Computed values

Within DFT-PBEsol, Sb on Si's site in α-MoSi2 (I4/mmm) (remark: not checked against measurements) is found to have a change in defect formation energy at -1.5% volumetric strain under hydrostatic deformation of 193 meV, a change in defect formation energy at +1.5% volumetric strain under hydrostatic deformation of -186 meV, an E_f(ε) − E_f(0) for biaxial strain ε = -2% in the (001) plane of 463 meV, an E_f(ε) − E_f(0) for biaxial strain ε = +2% in the (001) plane of -418 meV, a formation energy relative to the unstrained crystal at -1% strain under [100] uniaxial stress of 79 meV and a formation energy relative to the unstrained crystal at +1% strain under [100] uniaxial stress of -84 meV.

Within hybrid DFT (HSE06), N on O's site next to a vacancy of O in β-Ga2O3 (C2/m) (in its lowest form at each charge) (remark: not checked against measurements) is found to have a hydrostatic strain-induced shift in formation energy for charge state q = -1 at ΔV/V = -1.5%, with EF at the valence band maximum of 14 meV, a hydrostatic strain-induced shift in formation energy for charge state q = -1 at ΔV/V = +1.5%, with EF at the valence band maximum of -23 meV, a change in defect formation energy at -2% biaxial strain in the (001) plane for charge state -1, with the Fermi level at the VBM of -55 meV, a change in defect formation energy at +2% biaxial strain in the (001) plane for charge state -1, with the Fermi level at the VBM of -76 meV, a change in defect formation energy at -1% strain under uniaxial stress along [100], charge state -1, Fermi level at the VBM of 68 meV and a change in defect formation energy at +1% strain under uniaxial stress along [100], charge state -1, Fermi level at the VBM of -74 meV.

Within hybrid DFT (HSE06), Cd at a substitutional site in diamond cubic silicon (global-minimum configuration found for each charge state) (remark: the spin is unsure) is found to have a hydrostatic strain-induced shift in formation energy for charge state q = +1 at ΔV/V = -1.5%, with EF at the valence band maximum of 106 meV, a hydrostatic strain-induced shift in formation energy for charge state q = +1 at ΔV/V = +1.5%, with EF at the valence band maximum of -106 meV, a formation enthalpy change of the defect in charge state +1 with uniaxial loading along [110] to -1% strain, preferred orientation, Fermi energy at the valence-band edge of 111 meV and a formation enthalpy change of the defect in charge state +1 with uniaxial loading along [110] to +1% strain, preferred orientation, Fermi energy at the valence-band edge of -6 meV.

H at an interstitial site paired with H at an interstitial site in monoclinic hafnia (global-minimum configuration found for each charge state) was studied in hybrid DFT (HSE06) (remark: not checked against measurements), where its ΔEf (q = 0) at a hydrostatic volume change ΔV/V0 = -1.5% equals 67 meV, its ΔEf (q = 0) at a hydrostatic volume change ΔV/V0 = +1.5% equals -58 meV, its change in defect formation energy at -2% biaxial strain in the (001) plane for charge state 0 equals 167 meV, its ΔEf (q = 0) at -1% strain under uniaxial stress along [100] equals 3 meV and its ΔEf (q = 0) at +1% strain under uniaxial stress along [100] equals -6 meV.

Within hybrid DFT (HSE06), a substitutional vanadium impurity at the Si site in alpha-quartz silica (P3₂21) (global-minimum configuration found for each charge state) (remark: the supercell may bias an open shell's anisotropy; not checked against measurements) is found to have a ΔEf (q = 0) at a hydrostatic volume change ΔV/V0 = -1.5% of 34 meV, a ΔEf (q = 0) at a hydrostatic volume change ΔV/V0 = +1.5% of -33 meV, a change in defect formation energy at -2% biaxial strain in the (001) plane for charge state 0 of 101 meV, a change in defect formation energy at +2% biaxial strain in the (001) plane for charge state 0 of -101 meV, a strain-induced shift in formation energy for the lowest-energy defect orientation, uniaxial stress along [100], -1% strain, q = 0 of 2 meV and a strain-induced shift in formation energy for the lowest-energy defect orientation, uniaxial stress along [100], +1% strain, q = 0 of -38 meV.

Interstitial O in 4H-SiC (P63mc) (in its lowest form at each charge) was studied in hybrid DFT (HSE06) (remark: not checked against measurements), where its hydrostatic strain-induced shift in formation energy for charge state q = +1 at ΔV/V = -1.5%, with EF at the valence band maximum equals 220 meV, its hydrostatic strain-induced shift in formation energy for charge state q = +1 at ΔV/V = +1.5%, with EF at the valence band maximum equals -213 meV, its change in defect formation energy at +2% biaxial strain in the (001) plane for charge state +1, with the Fermi level at the VBM equals -406 meV, its formation enthalpy change of the defect in charge state +1 with uniaxial loading along [100] to -1% strain, preferred orientation, Fermi energy at the valence-band edge equals 52 meV and its formation enthalpy change of the defect in charge state +1 with uniaxial loading along [100] to +1% strain, preferred orientation, Fermi energy at the valence-band edge equals -124 meV.

An As-site vacancy paired with a substitutional B impurity at the Ga site in cubic gallium arsenide (global-minimum configuration found for each charge state) was studied in hybrid DFT (HSE06), where its hydrostatic strain-induced shift in formation energy for charge state q = +3 at ΔV/V = -1.5%, with EF at the valence band maximum equals 49 meV, its hydrostatic strain-induced shift in formation energy for charge state q = +3 at ΔV/V = +1.5%, with EF at the valence band maximum equals -56 meV, its formation energy shift for q = +3 at EF = EV under +2% in-plane biaxial strain on (001), energetically preferred orientation equals 291 meV, its formation enthalpy change of the defect in charge state +3 with uniaxial loading along [110] to -1% strain, preferred orientation, Fermi energy at the valence-band edge equals 169 meV and its formation enthalpy change of the defect in charge state +3 with uniaxial loading along [110] to +1% strain, preferred orientation, Fermi energy at the valence-band edge equals 53 meV.

Pb on In's site in bixbyite In2O3 (Ia-3) (in its lowest form at each charge) was studied in hybrid DFT (HSE06) (remark: not checked against measurements), where its hydrostatic strain-induced shift in formation energy for charge state q = +1 at ΔV/V = -1.5%, with EF at the valence band maximum equals 45 meV, its hydrostatic strain-induced shift in formation energy for charge state q = +1 at ΔV/V = +1.5%, with EF at the valence band maximum equals -43 meV, its formation energy shift for q = +1 at EF = EV under -2% in-plane biaxial strain on (001), energetically preferred orientation equals 95 meV, its formation energy shift for q = +1 at EF = EV under +2% in-plane biaxial strain on (001), energetically preferred orientation equals -30 meV, its formation enthalpy change of the defect in charge state +1 with uniaxial loading along [110] to -1% strain, preferred orientation, Fermi energy at the valence-band edge equals 10 meV and its formation enthalpy change of the defect in charge state +1 with uniaxial loading along [110] to +1% strain, preferred orientation, Fermi energy at the valence-band edge equals -13 meV.

Within hybrid DFT (HSE06), a substitutional As impurity at the Al site in alpha-aluminum oxide (global-minimum configuration found for each charge state) (remark: not checked against measurements) is found to have a hydrostatic strain-induced shift in formation energy for charge state q = +2 at ΔV/V = -1.5%, with EF at the valence band maximum of 66 meV, a hydrostatic strain-induced shift in formation energy for charge state q = +2 at ΔV/V = +1.5%, with EF at the valence band maximum of -64 meV, a change in defect formation energy at -2% biaxial strain in the (001) plane for charge state +2, with the Fermi level at the VBM of 242 meV, a change in defect formation energy at +2% biaxial strain in the (001) plane for charge state +2, with the Fermi level at the VBM of 191 meV, a change in defect formation energy at -1% strain under uniaxial stress along [100], charge state +2, Fermi level at the VBM of 44 meV and a change in defect formation energy at +1% strain under uniaxial stress along [100], charge state +2, Fermi level at the VBM of 34 meV.

A substitutional Ru impurity at the Al site in wurtzite aluminum nitride (P6₃mc) (global-minimum configuration found for each charge state) was studied in hybrid DFT (HSE06) (remark: not checked against measurements), where its hydrostatic strain-induced shift in formation energy for charge state q = +1 at ΔV/V = -1.5%, with EF at the valence band maximum equals 69 meV, its hydrostatic strain-induced shift in formation energy for charge state q = +1 at ΔV/V = +1.5%, with EF at the valence band maximum equals -67 meV, its change in defect formation energy at -2% biaxial strain in the (001) plane for charge state +1, with the Fermi level at the VBM equals 50 meV, its change in defect formation energy at +2% biaxial strain in the (001) plane for charge state +1, with the Fermi level at the VBM equals -42 meV, its formation enthalpy change of the defect in charge state +1 with uniaxial loading along [100] to -1% strain, preferred orientation, Fermi energy at the valence-band edge equals 4 meV and its formation enthalpy change of the defect in charge state +1 with uniaxial loading along [100] to +1% strain, preferred orientation, Fermi energy at the valence-band edge equals -7 meV.

A substitutional Tc impurity at the Ga site in IGZO (P2/m) (cation-ordered phase, lowest-total-energy configuration at each defect charge) was studied in hybrid DFT (HSE06) (remark: the supercell may bias an open shell's anisotropy; not checked against measurements), where its ΔEf (q = 0) at a hydrostatic volume change ΔV/V0 = -1.5% equals 112 meV, its ΔEf (q = 0) at a hydrostatic volume change ΔV/V0 = +1.5% equals -111 meV, its change in defect formation energy at -2% biaxial strain in the (001) plane for charge state 0 equals 225 meV, its change in defect formation energy at +2% biaxial strain in the (001) plane for charge state 0 equals -177 meV, its ΔEf (q = 0) at -1% strain under uniaxial stress along [100] equals -3 meV and its ΔEf (q = 0) at +1% strain under uniaxial stress along [100] equals 1 meV.

Within hybrid DFT (HSE06), N on P's site next to a vacancy of P in zinc-blende GaP (F-43m) (in its lowest form at each charge) (remark: not checked against measurements) is found to have a hydrostatic strain-induced shift in formation energy for charge state q = +1 at ΔV/V = -1.5%, with EF at the valence band maximum of -239 meV, a hydrostatic strain-induced shift in formation energy for charge state q = +1 at ΔV/V = +1.5%, with EF at the valence band maximum of 216 meV, a formation energy shift for q = +1 at EF = EV under -2% in-plane biaxial strain on (001), energetically preferred orientation of -453 meV, a formation energy shift for q = +1 at EF = EV under +2% in-plane biaxial strain on (001), energetically preferred orientation of 309 meV, a formation enthalpy change of the defect in charge state +1 with uniaxial loading along [110] to -1% strain, preferred orientation, Fermi energy at the valence-band edge of -113 meV and a formation enthalpy change of the defect in charge state +1 with uniaxial loading along [110] to +1% strain, preferred orientation, Fermi energy at the valence-band edge of 54 meV.

Interstitial Ir in β-Si3N4 (P63/m) (in its lowest form at each charge) was studied in hybrid DFT (HSE06) (remark: the supercell may bias an open shell's anisotropy; not checked against measurements), where its ΔEf (q = 0) at a hydrostatic volume change ΔV/V0 = -1.5% equals 105 meV, its ΔEf (q = 0) at a hydrostatic volume change ΔV/V0 = +1.5% equals -106 meV, its change in defect formation energy at -2% biaxial strain in the (001) plane for charge state 0 equals 141 meV, its change in defect formation energy at +2% biaxial strain in the (001) plane for charge state 0 equals -137 meV, its strain-induced shift in formation energy for the lowest-energy defect orientation, uniaxial stress along [100], -1% strain, q = 0 equals 3 meV and its strain-induced shift in formation energy for the lowest-energy defect orientation, uniaxial stress along [100], +1% strain, q = 0 equals -29 meV.

Within hybrid DFT (HSE06), a substitutional Ge impurity at the N site in α-gallium nitride (global-minimum configuration found for each charge state) (remark: not checked against measurements) is found to have a hydrostatic strain-induced shift in formation energy for charge state q = +1 at ΔV/V = -1.5%, with EF at the valence band maximum of 337 meV, a hydrostatic strain-induced shift in formation energy for charge state q = +1 at ΔV/V = +1.5%, with EF at the valence band maximum of -329 meV, a change in defect formation energy at -2% biaxial strain in the (001) plane for charge state +1, with the Fermi level at the VBM of 528 meV, a change in defect formation energy at +2% biaxial strain in the (001) plane for charge state +1, with the Fermi level at the VBM of -424 meV, a formation enthalpy change of the defect in charge state +1 with uniaxial loading along [100] to -1% strain, preferred orientation, Fermi energy at the valence-band edge of 126 meV and a formation enthalpy change of the defect in charge state +1 with uniaxial loading along [100] to +1% strain, preferred orientation, Fermi energy at the valence-band edge of -60 meV.

H at an interstitial site paired with a substitutional Si impurity at the Hf site in ordered Hf₀.₅Zr₀.₅O₂ (Pc) (atomically ordered alloy, global-minimum geometry for each charge state q) was studied in hybrid DFT (HSE06) (remark: not checked against measurements), where its hydrostatic strain-induced shift in formation energy for charge state q = -1 at ΔV/V = -1.5%, with EF at the valence band maximum equals 153 meV, its hydrostatic strain-induced shift in formation energy for charge state q = -1 at ΔV/V = +1.5%, with EF at the valence band maximum equals -151 meV, its change in defect formation energy at -2% biaxial strain in the (001) plane for charge state -1, with the Fermi level at the VBM equals 274 meV, its change in defect formation energy at +2% biaxial strain in the (001) plane for charge state -1, with the Fermi level at the VBM equals -358 meV, its change in defect formation energy at -1% strain under uniaxial stress along [100], charge state -1, Fermi level at the VBM equals 28 meV and its change in defect formation energy at +1% strain under uniaxial stress along [100], charge state -1, Fermi level at the VBM equals -34 meV.

A vacancy of Ta in θ-TaN (P-6m2) was studied in DFT-PBEsol (remark: not checked against measurements), where its change in defect formation energy at -1.5% volumetric strain under hydrostatic deformation equals -136 meV, its change in defect formation energy at +1.5% volumetric strain under hydrostatic deformation equals 116 meV, its E_f(ε) − E_f(0) for biaxial strain ε = -2% in the (001) plane equals -32 meV, its E_f(ε) − E_f(0) for biaxial strain ε = +2% in the (001) plane equals -117 meV, its formation energy relative to the unstrained crystal at -1% strain under [100] uniaxial stress equals 0 meV and its formation energy relative to the unstrained crystal at +1% strain under [100] uniaxial stress equals -16 meV.

Within hybrid DFT (HSE06), a substitutional Zr impurity at the La site in hexagonal lanthana (global-minimum configuration found for each charge state) (remark: not checked against measurements) is found to have a hydrostatic strain-induced shift in formation energy for charge state q = +1 at ΔV/V = -1.5%, with EF at the valence band maximum of -99 meV, a hydrostatic strain-induced shift in formation energy for charge state q = +1 at ΔV/V = +1.5%, with EF at the valence band maximum of 85 meV, a change in defect formation energy at -2% biaxial strain in the (001) plane for charge state +1, with the Fermi level at the VBM of -206 meV, a change in defect formation energy at +2% biaxial strain in the (001) plane for charge state +1, with the Fermi level at the VBM of 212 meV, a formation enthalpy change of the defect in charge state +1 with uniaxial loading along [100] to -1% strain, preferred orientation, Fermi energy at the valence-band edge of -30 meV and a formation enthalpy change of the defect in charge state +1 with uniaxial loading along [100] to +1% strain, preferred orientation, Fermi energy at the valence-band edge of 7 meV.

B at an interstitial site in zinc blende Si₀.₅Ge₀.₅ (atomically ordered alloy, global-minimum geometry for each charge state q) was studied in hybrid DFT (HSE06) (remark: not checked against measurements), where its hydrostatic strain-induced shift in formation energy for charge state q = -1 at ΔV/V = -1.5%, with EF at the valence band maximum equals 15 meV, its hydrostatic strain-induced shift in formation energy for charge state q = -1 at ΔV/V = +1.5%, with EF at the valence band maximum equals -20 meV, its formation energy shift for q = -1 at EF = EV under -2% in-plane biaxial strain on (001), energetically preferred orientation equals -170 meV, its formation energy shift for q = -1 at EF = EV under +2% in-plane biaxial strain on (001), energetically preferred orientation equals -350 meV, its formation enthalpy change of the defect in charge state -1 with uniaxial loading along [110] to -1% strain, preferred orientation, Fermi energy at the valence-band edge equals -143 meV and its formation enthalpy change of the defect in charge state -1 with uniaxial loading along [110] to +1% strain, preferred orientation, Fermi energy at the valence-band edge equals -191 meV.

Within hybrid DFT (HSE06), a substitutional Ir impurity at the Zr site in baddeleyite (zirconium dioxide) (global-minimum configuration found for each charge state) (remark: the spin is unsure; the supercell may bias an open shell's anisotropy; not checked against measurements) is found to have a hydrostatic strain-induced shift in formation energy for charge state q = +1 at ΔV/V = -1.5%, with EF at the valence band maximum of -23 meV, a hydrostatic strain-induced shift in formation energy for charge state q = +1 at ΔV/V = +1.5%, with EF at the valence band maximum of 12 meV, a change in defect formation energy at -2% biaxial strain in the (001) plane for charge state +1, with the Fermi level at the VBM of -398 meV, a change in defect formation energy at +2% biaxial strain in the (001) plane for charge state +1, with the Fermi level at the VBM of 236 meV, a change in defect formation energy at -1% strain under uniaxial stress along [100], charge state +1, Fermi level at the VBM of -43 meV and a change in defect formation energy at +1% strain under uniaxial stress along [100], charge state +1, Fermi level at the VBM of 42 meV.